Calculated properties

Task: estimate the r2SCAN+rVV10 result for Pu$_2$HCl$_8$ (P$\bar{1}$).
Answer: site moments (Pu) 4.31 μB